DFT results

YNiSiN, (100) film, ≈7-Å-thick layer, indices in the ordered crystal's lattice basis; SG4; WF 3.5 eV
Nb2CSTe [P3m1, No. 156], sheet, 2 layers thick; DFT-LDA (remark: doubtful); WF 6.0 eV
Pd8AgGa2 [C2/m, No. 12], (110) surface plane, 11.4 Å thick; DFT (PBEsol); WF 4.7 eV
V3W3N4 [P4mm, No. 99], (110) surface plane, 4.1 Å thick; r2SCAN+SOC; WF 3.6 eV